At the DFT-r2SCAN level, C diffusion along the Σ11 (113)[1-10] symmetric tilt grain boundary in fcc Rh (remark: this method missed its lab check) shows a solute segregation energy from the preferred site in bulk rhodium (negative for binding) of -0.30 eV.